DFT results

crystal  symmetry  system  method  remark  result  expt.
InGaSe2  R3m, #160  nanosheet, 4 layers  PBEsol+D3  doubtful  E_vac − E_VBM 4.74 eV  -
(11-20) LiCrSSe surface  R3m, #160  5.4 Å film  PBE  -  net spin moment 0.75 μ_B/atom  -
(110) HfTaC2 surface  P4/mmm, #123  6.8 Å film  PBE  doubtful: it includes the strain energy of another functional's geometry  surface energy per unit area 1.58 J m⁻²  -
Sr2ZrTiO6  I4/m, #87  N substituting for O (N_O) (6-fold site), 4.17% N  mBJ  -  total spin magnetic moment of the cell 1 μB; largest single-site spin moment (m_max) 0.673 μB  -
Sc2In2AlN5  C2/m, #12  neutral In-site vacancy (V_In), 30-atom cell  PBEsol  doubtful: the moment doesn't fit the electron count, so bands are partly filled on this k-mesh  total spin magnetic moment of the cell 0.821 μB; largest single-site spin moment (m_max) 0.073 μB  -
CoNiAs2  P-3m1  (11-20) surface, 3.6 Å film  PBEsol  -  vacuum work function 4.84 eV  -
V5B2Si T2 phase  -  Cl substituting for B (Cl_B), 25% Cl  PBEsol  -  DOS near EF (about ±0.4 eV) 0.516 states/eV per atom  -
HfS2  C2/m  -  HSE06@PBE  -  computed energy gap 1.72 eV  HfS2 (C6): band gap 1.96 eV (indirect)
(0001) C40 TaGe2 surface  -  13.5 Å film  PBE  -  vacuum work function 4.21 eV  -
CoAu3  Pm-3m, #221  -  PBEsol  not the ground state  net spin moment 0.38 μ_B/atom  -
CoNiGeSi  P21, #4  -  PBEsol  -  cell volume per atom 11.6 Å3/atom  -
Hf3ScN4  Pm-3m, #221  -  PBE  -  cell volume per atom 11.7 Å3/atom  -
BiSbSeTe2  -  Cd substituting for Bi (Cd_Bi) in a sheet, 1 in 4  LDA  -  computed largest Eg near the Fermi energy 0.729 eV; computed electronic gap between occupied and empty levels 0.000 eV  -
Hf3ZrO8  P1, #1  -  MACE-MPA-0 (machine-learned potential)  -  cell volume per atom 11.9 Å3/atom  -
NaBS2  P21/c, #14  -  HSE06  -  computed energy gap 3.12 eV  -
α-CaH2  -  -  PBE0@PBE  -  computed energy gap 4.84 eV  -
TiTaC2  P4/mmm, #123  -  r2SCAN  -  cell volume per atom 10.7 Å3/atom  -
RhCo  R-3m, #166  -  PBE  -  cell volume per atom 12.8 Å3/atom  -
4H-ZnS  -  -  HSE06@PBE  -  computed largest Eg near the Fermi energy 3.639 eV; computed electronic gap between occupied and empty levels 3.639 eV  band gap 3.85 eV (4H)
β-Si3N4  -  C substituting for N (C_N) (site 1 of 2), 1 in 24  PBE  -  computed largest Eg near the Fermi energy 2.755 eV; computed electronic gap between occupied and empty levels 0.881 eV  undoped Si3N4 (amorphous): band gap 5.0 eV (298 K)
CsKSnCl6  F-43m, #216  -  PBE  -  νH 0.320; vL (polycrystal) 2.316 km/s; transverse sound velocity vt of the polycrystalline aggregate 1.193 km/s; Debye temperature (elastic) 125.4 K  -
MoN  P63/mmc  -  rSCAN  -  DOS near EF (about ±0.4 eV) 0.410 states/eV per atom  -
TlPb  R-3m, #166  Ga substituting for Tl (Ga_Tl), 12.5% Ga  LDA  -  lattice parameter along the a axis 3.384 angstrom; unit cell dimension c 16.81 angstrom; average distance from the impurity site to the 12 nearest atoms 3.364 angstrom; atomic volume change ΔΩ/Ω0 -1.559 %  -
Ga5N2Sb2As  C2  -  MACE-MPA-0 (machine-learned potential)  -  bulk modulus B0 58 GPa  -